formula & system & theory & remark & result \\
\hline
H-precovered Al$_{0.25}$Ga$_{0.75}$N(0001), reaction site excepted & reaction Mg(C5H5)2(g) + NH2* → NH(MgC5H5)* + C5H6(g) (exchange with a surface group; the two bonds swap partners) at a surface Ga atom, H on three top atoms in four, a neighbouring Ga bears H, 1.04 nm² cell & RPBE//r2SCAN+rVV10 & not checked against measurements; a higher saddle may lie on the way; one random arrangement of the alloy; the saddle covers only a later part of the step; the surface rearranged as it relaxed & activation barrier from the start of the path 1.80 eV; E$_{TS}$ relative to separated reactants 1.61 eV; ΔE‡_rev (adsorbed products) 1.05 eV \\
clean TiN (100) facet & reaction Mo(PhEt)2 → Mo(PhEt)* + PhEt* (Mo(PhEt)2 = bis(ethylbenzene)molybdenum) at a full inhibitor layer of acetylacetone (enol) (bound by Hacac → C5H7O2* + ½ H2; 3.4 per nm²), less one molecule per cell,, 1.78 nm² cell & r2SCAN+rVV10 & not checked against measurements; from a constrained structure, not a true saddle; its electronic state is in doubt & activation barrier from the adsorbed state 5.43 eV \\
β-Si$_{3}$N$_{4}$(0001) terminated with 6.0 NH$_{2}$ and 6.0 NH groups per nm² & reaction N-Ti(NMe2)3* + NH3 → N-Ti(NH2)(NMe2)2* + HNMe2 (co-reactant's ligand exchange; following N-H* + Ti(NMe2)4 → N-Ti(NMe2)3* + HNMe2; the grafted Ti is bonded to one NH of the surface), 1.50 nm² cell & HSE06-D3(BJ)//r2SCAN+rVV10 & r2SCAN+rVV10 missed its lab check on barriers & activation energy from the adsorbed state 0.81 eV; E$_{TS}$ relative to separated reactants 0.47 eV; ΔE‡_rev (adsorbed products) 0.23 eV \\
(2×1)-reconstructed Si(100) surface with each dimer atom capped by a single H & etch step (*Si)2(*SiH)CH + HCl(g) → (*Si)(*SiH)CH2 + *SiCl (HCl breaking the C-Si back bond; C in place of the reacting Si atom), 1.18 nm² cell & HSE06-D3(BJ)//r2SCAN+rVV10 & r2SCAN+rVV10 missed its lab check on barriers & activation energy from the adsorbed state 1.35 eV; TS energy relative to isolated reactants 1.08 eV; back-reaction barrier 1.46 eV; effective barrier (largest energy rise from an earlier to a later state along the pathway) 1.35 eV \\
clean (110) facet of Mo & reaction MoOCl4 → MoOCl3* + Cl* at a full inhibitor layer of butylphosphonic acid (bound by BuPO3H2 → PC4H10O3* + ½ H2; 5.9 per nm²), 1.54 nm² cell & optB88-vdW//r2SCAN+rVV10 & not checked against measurements; from a constrained structure, not a true saddle; the adsorbed precursor is ionized, so this holds only at about one per cell & activation barrier from the adsorbed state 7.30 eV \\
adsorbate-free β-Ga$_{2}$O$_{3}$(010) & ligand transfer O* + SOCl2 → O-SOCl* + Cl*, which hands Cl to a top Ga atom (originally bonded to 3 O), 1.37 nm² cell & r2SCAN+rVV10 & not checked against measurements; a barrierless path may exist; the surface is metastable, as it has a lower form & activation energy from the adsorbed state 0.03 eV; transition state energy with respect to the separated reactants -1.32 eV; transition-state energy relative to the final state, E$_{TS}$ − E$_{FS}$ 1.84 eV \\
chlorinated monoclinic HfO2(-111), with 9.2 Cl per nm² & ligand transfer Cl* + CH3COOH → CH3COO* + HCl, which hands CH3COO to a top Hf atom (originally bonded to 4 O and 3 Cl), 1.31 nm² cell & rev-vdW-DF2//r2SCAN+rVV10 & r2SCAN+rVV10 missed its lab check on barriers; includes the strain of a crowded layer & activation energy from the adsorbed state 1.15 eV; transition state energy with respect to the separated reactants 0.60 eV; overall activation barrier including product desorption (maximum energy increase from any state to a subsequent one) 1.15 eV \\
otherwise H-passivated Si(001)-2×1 surface & reaction SiH2Cl2(g) → SiH2Cl* + Cl* (dissociative adsorption; SiH2Cl goes to the P atom and Cl to the Si atom) at the two atoms of one dimer (bare Si and bare P), 2.36 nm² cell & rev-vdW-DF2//r2SCAN+rVV10 & r2SCAN+rVV10 missed its lab check on barriers; a barrierless path may exist & activation energy from the adsorbed state 0.94 eV; E$_{TS}$ relative to separated reactants 0.60 eV; reverse barrier height E$_{b}$,rev 1.31 eV; overall reaction barrier, maximum energy rise from any state to a subsequent state 0.94 eV \\
B/P co-doped amorphous silica (3 B and 2 P per 14 Si, Si$_{28}$B$_{6}$P$_{4}$O$_{75}$ supercell) & reaction P-O + HF → P-F + H-O of one molecule with one P-O bond, at the bond with the lowest transition state found & r2SCAN on r2SCAN+rVV10 geometries & barely checked against measurements; the glass is a bond-switching model; probably about 0.2 eV too low, to judge by coupled cluster on molecules; the molecule may have easier ways to react; a higher saddle may lie on the way; the H passes by way of another atom & activation barrier ΔE‡ referenced to the molecule's most stable precursor state at the bond 1.02 eV \\
α-cristobalite SiO$_{2}$(101) with single silanols (one OH per surface Si) at 4.9 per nm² & reaction O-AlMe2* + H → O-AlMe* + CH4 (ligand's removal by a hydrogen atom; following O-H* + AlMe3 → O-AlMe2* + CH4; the grafted Al is bonded to one O and one OH of the surface), 1.63 nm² cell & ωB97M-V//r2SCAN+rVV10 & not checked against measurements & activation energy from the adsorbed state 0.89 eV; E$_{TS}$ relative to separated reactants 0.95 eV; ΔE‡_rev (adsorbed products) 1.90 eV; effective energy barrier including the desorption step (largest climb from any state to any later state) 0.95 eV \\
surface-fluorinated wurtzite ZnO(10$\bar{1}$0), θ(F) = 11.9 nm⁻² & ligand transfer F* + AlCl3 → Cl* + AlFCl2, which hands Cl to a top Zn atom (originally bonded to 4 F and 1 O), 1.34 nm² cell & HSE06-D3(BJ)//r2SCAN+rVV10 & r2SCAN+rVV10 missed its lab check on barriers; a higher saddle may lie on the way; a lower path may exist; other bonds change too; the surface is metastable, as it has a lower form & activation energy barrier, intermediate as reference 0.57 eV; transition state energy with respect to the separated reactants -1.98 eV; E$_{a}$,reverse relative to an intermediate 1.51 eV; overall activation barrier including product desorption (maximum energy increase from any state to a subsequent one) 2.69 eV \\
a-Al$_{2}$O$_{3}$ (7.2 OH/nm²) & reaction OctSH → C8H17S* + H* (by S-H scission; OctSH = 1-octanethiol), 2.22 nm² cell & optB88-vdW//r2SCAN+rVV10 & r2SCAN+rVV10 missed its lab check on barriers; one patch of a glass that a learned potential made; the slab has a lower form & activation barrier from the adsorbed state 0.70 eV; E$_{TS}$ relative to the separated reactants -0.80 eV \\
bare Si(001)-2×1 surface with one Sn atom buried just below the reaction site & reaction AsH3(g) → AsH2* + H* (dissociative adsorption) at the two atoms of one dimer (bare Si and bare Si), 2.36 nm² cell & HSE06-D3(BJ)//r2SCAN+rVV10 & r2SCAN+rVV10 missed its lab check on barriers; the adsorbed state is at another site & activation energy from the adsorbed state 0.71 eV \\
otherwise H-covered Si(001)-2×1 & reaction CH3* + H* → CH4(g) (recombinative desorption) at neighbouring atoms of two dimers in one row (Ge-CH3 and Ge-H), 2.36 nm² cell & HSE06-D3(BJ)//r2SCAN+rVV10 with a CCSD(T) cluster correction & r2SCAN+rVV10 missed its lab check on barriers; a state with two lone dangling bonds may have a lower, spin-polarized form & activation barrier from the start of the path 2.87 eV \\
GaAs(110), with one OH on each top Ga and one H on each top As & etch step *AsH + HF(g) → F (on 1 Ga) + *AsH-H (HF splitting its H-F bond), 1.35 nm² cell & rev-vdW-DF2//r2SCAN+rVV10 & not checked against measurements; a higher saddle may lie on the way; the surface is metastable, as it has a lower form & activation energy from the adsorbed state 1.63 eV; transition state energy with respect to the separated reactants 0.80 eV; transition-state energy relative to the final state, E$_{TS}$ − E$_{FS}$ 0.71 eV \\
hydroxylated (111) surface of bixbyite-type In$_{2}$O$_{3}$, bearing 3.4 bridging OH groups per square nanometre & reaction O-H* + HfCl4 → O-HfCl3* + HCl (first ligand exchange), 1.78 nm² cell & RPBE//r2SCAN+rVV10 & r2SCAN+rVV10 missed its lab check on barriers; the saddle may be that of another motion & activation energy from the adsorbed state 1.14 eV; E$_{TS}$ relative to separated reactants 0.60 eV \\
hydroxylated monoclinic ZrO$_{2}$($\bar{1}$11) with 4.5 bridging OH/nm² & reaction O-HfCl3* + H2O → O-HfCl2(OH)* + HCl (co-reactant's ligand exchange; following O-H* + HfCl4 → O-HfCl3* + HCl; the grafted Hf is bonded to two O and one OH of the surface), 1.33 nm² cell & rev-vdW-DF2//r2SCAN+rVV10 & r2SCAN+rVV10 missed its lab check on barriers; a higher saddle may lie on the way; a lower path may exist; the barrier may be largely the molecule's release from another site; the products lie above the transition state; the saddle covers only part of the step & activation energy from the adsorbed state 1.07 eV; E$_{TS}$ relative to separated reactants -0.18 eV; effective energy barrier including the desorption step (largest climb from any state to any later state) 1.66 eV \\
ZnF2(110) & ligand transfer F* + Al(CH3)3 → CH3* + AlF(CH3)2, which hands CH3 to a top Zn atom (originally bonded to 5 F), 1.65 nm² cell & rev-vdW-DF2//r2SCAN+rVV10 & r2SCAN+rVV10 missed its lab check on barriers; a lower path may exist; no saddle was found; the barrier may be largely the molecule's release from another site & activation energy from the adsorbed state 1.34 eV \\
H-covered Ge(110) & reaction SnCl4(g) + H* → SnCl3* + HCl(g) (exchange with a surface group; the two bonds swap partners) at a surface Ge atom, 1.36 nm² cell & r2SCAN+rVV10 & not checked against measurements & activation energy from the adsorbed state 1.49 eV; E$_{TS}$ relative to separated reactants 1.15 eV; ΔE‡_rev (adsorbed products) 1.71 eV; effective energy barrier including the desorption step (largest climb from any state to any later state) 1.49 eV \\
otherwise H-passivated 4H-SiC(000$\bar{1}$) surface with bilayer-high steps & reaction CH3Cl(g) → CH3* + Cl* (dissociative adsorption; CH3 goes to the Si atom and Cl to the C atom) at an atom of a step's edge and the lower terrace's nearest (bare Si and bare C), 2.62 nm² cell & RPBE//r2SCAN+rVV10 & r2SCAN+rVV10 missed its lab check on barriers; a lower path may exist & activation energy from the adsorbed state 0.61 eV; E$_{TS}$ relative to separated reactants 0.56 eV; reverse barrier height E$_{b}$,rev 2.11 eV \\
clean (110) facet of W & reaction C2H5S* → C2H4 + SH* at a full inhibitor layer of diethyl sulfide (bound by Et2S → C2H5S* + C2H5*; 2.7 per nm²), 1.48 nm² cell & r2SCAN+rVV10 & this method missed its lab check on layers' densities and losses; a higher saddle may lie on the way & E$_{a}$ 1.46 eV \\
clean (0001) facet of Ru & reaction C2H3O2* + NH3 → AcOH + NH2* at a full inhibitor layer of acetic acid (bound by AcOH → C2H3O2* + ½ H2; 7.6 per nm²), 1.57 nm² cell & r2SCAN+rVV10 & this method missed its lab check on layers' densities and losses; includes a rearrangement of the surface & activation barrier from the adsorbed state 1.50 eV \\
a-TiO$_{2}$ (4.1 OH/nm²) & reaction O-H* + MoCl5 → O-MoCl4* + HCl at a full inhibitor layer of bis(dimethylamino)dimethylsilane (bound by SiMe2(NMe2)2 + H* → SiC4H12N* + C2H7N; 2.0 per nm²), 1.46 nm² cell & HSE06-D3(BJ)//r2SCAN+rVV10 & not checked against measurements; its electronic state is in doubt; one patch of a glass that a learned potential made; the adsorbed precursor is ionized, so this holds only at about one per cell & activation barrier from the adsorbed state 0.62 eV \\
Cu$_{2}$O(100) model of the Cu native oxide, with 5.6 bridging OH sites per nm² & reaction Ru(EtCp)(dmpd) → C14H19Ru* + H* (by C-H scission; Ru(EtCp)(dmpd) = (2,4-dimethylpentadienyl)(ethylcyclopentadienyl)ruthenium), 1.43 nm² cell & rev-vdW-DF2//r2SCAN+rVV10 & r2SCAN+rVV10 missed its lab check on barriers; crowded by its periodic images & activation barrier from the adsorbed state 1.52 eV \\
a-InGaZnO$_{4}$ with 6.9 OH/nm² & reaction O-AlEt2* + H2O → O-AlEt(OH)* + C2H6 (co-reactant's ligand exchange; following O-H* + AlEt3 → O-AlEt2* + C2H6; the grafted Al is bonded to one O and one OH of the surface), 1.16 nm² cell & r2SCAN+rVV10 & this method missed its lab check on barriers; one patch of a glass that a learned potential made; the reference surface relaxed to a lower form & activation energy from the adsorbed state 0.69 eV; E$_{TS}$ relative to separated reactants -0.13 eV; ΔE‡_rev (adsorbed products) 0.98 eV \\
bare Pt(111) & reaction Hf(MeCp)2Me2 → C14H19Hf* + H* (by C-H scission; Hf(MeCp)2Me2 = dimethylbis(methylcyclopentadienyl)hafnium), 1.07 nm² cell & rev-vdW-DF2//r2SCAN+rVV10 & r2SCAN+rVV10 missed its lab check on barriers; a lower path may exist; a lower, reacted state exists; its electronic state is in doubt & activation barrier from the adsorbed state 0.42 eV \\
clean (111) facet of Cu & reaction SiH3(NSi2H6) → SiH2(NSi2H6)* + H*, 0.88 nm² cell & optB88-vdW//r2SCAN+rVV10 & r2SCAN+rVV10 missed its lab check on barriers & activation barrier from the adsorbed state 0.08 eV; E$_{TS}$ relative to the separated reactants -0.22 eV \\